amorphous SiO$_2$ with a methylated surface, used as a model of SiOCH, having 2.8 Si-CH$_3$ and 1.4 OH per square nanometer, reaction iPrOH → OiPr* + H* (by O-H scission, opening one of the surface's Si-O bonds; iPrOH = isopropanol), lateral cell area: 1.45 nm² / r2SCAN+rVV10 (remark: one patch of a glass that a learned potential made; the slab may have a lower form) / length of the new H-O bond in the product 0.98 Å / length of the new O-Si bond in the product 1.64 Å
monoclinic HfO$_2$, Os at the Hf position (Os$_{\mathrm{Hf}}$), N↑ − N↓ equivalent to 1 μB at q = -1 and 0 μB at q = -2 / HISS / mass-weighted displacement ΔQ between the charge states (-1/-2) 3.12 amu^½ Å / largest displacement of an atom between the charge states (-1/-2) 0.17 Å